compound, system, theory, remark, "ΔE_rem (minimum over sites found, any ligands supplied by the surface) [eV]"
"(0001)-oriented GaN with OH (θ = 0.75) and H2O (θ = 0.25) on separate top Ga atoms, after F-for-OH substitution at an areal density of 2.9 × 10¹⁴ cm⁻²", "removal of one surface atom as GaF3(g), 1.05 nm² slab cell", r2SCAN+rVV10, not checked against measurements; an upper bound; the polar slab has an unscreened field; the starting surface has a lower form, 7.60
"initially bare Al(111), after adsorbing 7.3 I per nm²", "removal of one surface atom as AlI2(g), 0.83 nm² cell", RPBE//r2SCAN+rVV10, "not checked against measurements; a rebuilt layer, which a real surface needn't reach; an upper bound", 1.48
Si(110) with a full top-site H termination (one H per top Si atom) after adsorbing 2.4 HF per nm², "removal of one surface atom as SiF3(g), 1.25 nm² slab cell", HSE06//r2SCAN+rVV10, "not checked against measurements; a rebuilt layer, which a real surface needn't reach; an upper bound", 2.91
initially clean amorphous InGaZnO4 with 1.7 O atoms per nm² each replaced by 2 F, "removal of one surface atom as ZnF2(g), 1.16 nm² slab cell", rev-vdW-DF2//r2SCAN+rVV10, not checked against measurements; an upper bound; one patch of a glass that a learned potential made, 3.49